First-principles data

At the r²SCAN level, CuPS3 [P4_2/mnm] shows a formation energy from the elements of -0.31 eV/atom.

At the r2SCAN+U+rVV10 level, YAgMnBr6 [Pnn2] shows a formation energy from the elements of -1.43 eV/atom.

At the HSE level, Bi2TcO5 [C2/c] shows a formation energy from the elements of -1.28 eV/atom.

According to r²SCAN, La3Al2 [P-3m1] has a formation energy from the elements of -0.22 eV/atom.

According to GGA-PBE, Li3Ge [Fm-3m] has a formation energy from the elements of -0.34 eV/atom.

At the r2SCAN+rVV10 level, TlAsS2 [P-1] (no spin) shows a formation energy from the elements of -0.30 eV/atom.

At the GGA-PBEsol level, Sr2MnMoO6 [Fm-3m] shows a formation energy from the elements of -2.47 eV/atom.

According to PBE0, Na2Be(CO3)2 [C2] has a formation energy from the elements of -1.88 eV/atom.

According to r2SCAN+rVV10, Tl3GeTe3 [P-1] (no spin) has a formation energy from the elements of -0.26 eV/atom.

At the r²SCAN level, Li4CoRuO6 [C2] shows a formation energy from the elements of -1.79 eV/atom.

According to r²SCAN, RbAl(SO4)2 (aluminum rubidium sulfate) [P-3m1] has a formation energy from the elements of -2.03 eV/atom.

At the r²SCAN level, ZnCr2S4 (zinc thiochromite) [Imma] shows a formation energy from the elements of -1.01 eV/atom.